First-principles data

| crystal | system | functional | remark | result |
|---|---|---|---|---|
| bare Rh(111) surface | MoCl5 adsorbed on a full inhibitor layer of (dimethylamino)trimethylsilane (bound by SiMe3(NMe2) → SiC5H14N* + ½ H2; 2.0 per nm²), 0.99 nm² supercell, gas pressure 10 Pa | transition-state theory on optB88-vdW//r²SCAN+rVV10 | not checked against measurements; its electronic state is in doubt; r2SCAN+rVV10's magnetism here may be an artefact; the inhibitors move aside, over an unknown barrier; with estimated vibrations | log10 of the equilibrium fractional coverage by the intact molecule, ignoring reactions (400 °C) 0.0 |
| a-SiO2 with an OH site density of 4.1 sites/nm² | reaction [C6H5O]* + Ru(tmm)(CO)3 → [C6H5O]Ru(tmm)(CO)2* + CO (Ru(tmm)(CO)3 = tricarbonyl(trimethylenemethane)ruthenium) at a full inhibitor layer of phenol (bound by phenol + OH* → C6H5O* + H2O; 4.1 per nm²), less one molecule per cell,, A = 1.45 nm² per cell | rev-vdW-DF2//r²SCAN+rVV10 | not checked against measurements; one patch of a glass that a learned potential made; the slab has a lower form | reaction energy (from the separated reactants to the adsorbed products) 1.89 eV; reaction energy (from the separated reactants to the separated products) 2.02 eV |
| amorphous HfO2 with 6.7 OH per nm² | tris(methylcyclopentadienyl)yttrium adsorbed on a full inhibitor layer of aniline (bound by aniline + OH* → C6H6N* + H2O; 4.2 per nm²), 1.19 nm² cell, gas at 10 Pa | transition-state theory on rev-vdW-DF2//r²SCAN+rVV10 | not checked against measurements; one patch of a glass that a learned potential made; with estimated vibrations | log10 of the equilibrium fractional coverage by the intact molecule, ignoring reactions (250 °C) -7.8 |
| pristine W-terminated WC(0001) surface | bis(ethylcyclopentadienyl)ruthenium adsorbed on a full inhibitor layer of (dimethylamino)trimethylsilane (bound by SiMe3(NMe2) → SiC4H12N* + CH3*; 1.1 per nm²), 0.88 nm² supercell, gas pressure 10 Pa | transition-state theory on rev-vdW-DF2//r²SCAN+rVV10 | not checked against measurements; crowded by its periodic images; with estimated vibrations | log10 of the equilibrium fractional coverage by the intact molecule, ignoring reactions (250 °C) -6.9 |